Calculated properties

crystal	space group	functional	surface formation energy [J/m²]
(0001)-oriented Sn2S3 surface	R-3m, No. 166	r²SCAN+rVV10	0.15